DFT results

The (331) face of half-Heusler SnRhTa (top layer Sn, then Rh) was studied in r²SCAN, where its work function equals 4.48 eV. Within r²SCAN, the (010) face of CuNdGe2 (space group Cmcm) (top layer Cu, then 2 Ge) is found to have a work function of 4.33 eV. Within r²SCAN, the (101) face of CmSi2 (space group I41/amd) (top layer Cm, then Si) is found to have a work function of 2.73 eV. Within r2SCAN+rVV10, the (100) surface of Y5AlTe4 (space group I4/m) (ending in Te over Y) is found to have a work function of 2.95 eV. The (001) surface of La4Pd10In21 (space group C2/m) (ending in 2 In over La) was studied in r²SCAN, where its work function equals 3.76 eV. The (110) face of Al2Fe3Mn (space group Cmmm) (top layer Fe, then Mn) was studied in r²SCAN, where its work function equals 3.73 eV. Within r2SCAN+rVV10, the (40-1) face of Bi3S4 (space group C2/m) (top layer Bi, then S) is found to have a work function of 4.05 eV. Within r²SCAN, the (001) surface of TiGeSi (space group Cmcm) (ending in TiGeSi over TiGeSi) is found to have a work function of 4.50 eV. The (110) surface of LaPd4Pt2 (space group I4/mmm) (ending in Pd over 2 Pt) was studied in r²SCAN, where its work function equals 5.38 eV. The (130) face of Sc6AsS4 (space group Cmcm) (top layer a half layer of ScAs, then Sc) was studied in r²SCAN, where its work function equals 3.00 eV. The (100) surface of Ti3NbO8 (space group P2/m) (ending in half a plane of O over half a plane of Ti, half a plane of O and O) was studied in r2SCAN+U, where its work function equals 4.91 eV. Within r²SCAN, the (001) surface of CePtZn (space group Pnma) (ending in Ce over Pt) is found to have a work function of 2.55 eV. Within r²SCAN, the (10-10) face of SnZnCa (space group P63mc) (top layer ZnSn, then ZnSn) is found to have a work function of 4.61 eV. The (001) face of GaMg3Sc4 (space group P4/mmm) (top layer Sc, then Mg) was studied in r²SCAN, where its work function equals 3.11 eV. The (11-20) face of LaSi10 (space group P63/mmc) (top layer 2 Si, then Si) was studied in r²SCAN, where its work function equals 4.43 eV. Within r²SCAN, the (100) surface of Sc4Mg3Hf (space group P4/mmm) (ending in half a plane of Sc over Mg3Hf) is found to have a work function of 3.21 eV. Within r²SCAN, the (01-12) face of Ru3Hf2Sb2 (space group R3m) (top layer 2 Sb, then 2 Ru) is found to have a work function of 4.69 eV. Within r²SCAN, the (110) face of SnTi3 (space group Pm-3m) (top layer a half layer of Ti, then TiSn) is found to have a work function of 3.67 eV. Within r²SCAN, the (100) face of CrSmB4 (space group Pbam) (top layer B, then B and SmCrB) is found to have a work function of 4.22 eV. The (311) face of half-Heusler PtDySb (top layer a half layer of Pt, then Dy) was studied in r²SCAN, where its work function equals 2.96 eV. Within r²SCAN, the (101) face of NiHf4P (space group P4/mcc) (top layer 2 Hf, then NiP) is found to have a work function of 3.62 eV. Within r²SCAN, the (001) face of Al2Fe3Si3 (space group P-1) (top layer Si, then Fe) is found to have a work function of 4.55 eV. Within r2SCAN+rVV10, the (010) face of W2VNbS8 (space group Pmm2) (top layer 2 S, then NbW) is found to have a work function of 6.09 eV. The (100) face of TaH2 (space group Fm-3m) (top layer 2 H, then Ta) was studied in r²SCAN, where its work function equals 4.93 eV.